DFT-HSE06 gives Pt_Ti in rutile TiO2 (#136) (charge +1, spin 1/2, about C1 symmetry, nucleus: O with 3 Ti at 1.92 to 2.05 Å, 2.77 Å from the atom with the most spin) a ¹⁷O isotropic hyperfine coupling constant of -1.80 MHz, an anisotropic part b of the ¹⁷O hyperfine interaction (A∥ = a_iso + 2b) of -2.57 MHz, a site spin magnetisation (Voronoi-cell integration) of 0.013 electrons and a site-projected net spin of p character (PAW sphere) of 0.013 electrons.